Computed values

1. HfVS<sub>2</sub>Se<sub>2</sub> [P2/m, monoclinic]: HSE06+D3(BJ) calculated band gap 0.0 eV